Computed values

polar orthorhombic (Pca21) ZrO2 with Y on 6.25% of the cation sites and Cl on 3.12% of the anion sites (stress-free, one quasi-random Zr30Y2O62Cl2 cell, uniform polarization reversal through the tetragonal structure) was studied in r2SCAN+rVV10, where its volume per cation site (at the transition state) equals 34.93 Å³ and its theoretical band gap (at the transition state) equals 4.11 eV.

gaseous CaF2 (name: calcium difluoride) was studied in binary-encounter-Bethe (BEB) theory on G0W0 levels//ωB97X-D3(BJ) (remark: not checked against measurements), where its electron energy at the peak of the ionization cross section equals 94 eV.

Within r2SCAN meta-GGA, W GB diffusion in bcc Mo (along the Σ3(112)[11̄0] STGB) (remark: this method missed its lab check) is found to have a migration barrier of the pair of substitutional W and a vacancy on Mo sites (along [1-10]) of 1.61 eV and a migration barrier of the pair of substitutional W and a vacancy on Mo sites (along [11-1]) of 1.33 eV.

Within r2SCAN molecular dynamics, the recoil ejection of AlF from the surface of AlN(0001), with three F for every four top Al atoms (kick along the outward normal to the group AlF as a whole with ligands that it shared with its neighbours, which has 3 Al-N, 1 Al-F and 1 F-Al bonds to the surface and whose Al lies 1.69 Å below the highest atom, 1.00 nm² cell at 0 K, one trajectory after a recoil of 13.12 eV, the departing fragment being the kicked atoms with any ligands that hung on them, less any that have broken away) is found to have a greatest force pulling the departing fragment back of 7.24 eV/Å and a rise of the departing fragment at the greatest force of 0.89 Å.

A bismuth dopant on an aluminum site in alpha-aluminium oxide (charge +1, spin 1/2, about C3 symmetry, nucleus: Bi with 6 O at 2.08 to 2.22 Å, part of the defect and with the most spin) was studied in r2SCAN on HSE06 geometries (remark: the isotropic part lacks core polarization), where its isotropic ²⁰⁹Bi hyperfine coupling a equals 29891 MHz and its axial ²⁰⁹Bi hyperfine coupling b (A∥ = a + 2b) equals 35.0 MHz.

An O atom (bonded to 3 Ga and 1 Zn at 1.88 to 2.28 Å) in non-crystalline Ga-Zn oxide of metal composition Ga:Zn = 2:1 (defect-free, melt-quenched sample 5) was studied in HSE06 on r2SCAN geometries (remark: such values missed their lab check; a learned potential made the glass), where its quadrupole coupling C_Q of ¹⁷O equals -3.57 MHz.

the aqueous cleavage of the Si-H bond of SiH-H on an edge of a ten-atom cage cut from silicon and capped with H, as on a (100) face (a cluster model of silicon) by HF2⁻ with NH4⁺ (3 additional explicit water molecules, 1 M preassociated etchant, associative pathway) was studied in ωB97M-V/C-PCM//B3LYP-D4 (remark: this method missed its lab check), where its Gibbs energy barrier at 25 °C (largest rise from the reactants or any minimum reached first) equals 90.6 kJ/mol and its log10 of the Eyring rate per bond in s⁻¹ (25 °C, 1 mol/L of preassociated etchant) equals -3.1.

Within r2SCAN on HSE06 geometries, the lanthanum-titanium pair (La_Hf–Ti_Hf) in hafnium orthosilicate in I4₁/amd, no. 141 (charge +1, spin 1, about C1 symmetry, nucleus: O with 1 Si at 1.65 Å and 2 Hf at 2.15 to 2.30 Å, 2.23 Å from the atom with the most spin) is found to have a quadrupole coupling eQVzz/h of ¹⁷O of 3.46 MHz and a net spin on the atom (in its Voronoi cell) of 0.300 electrons.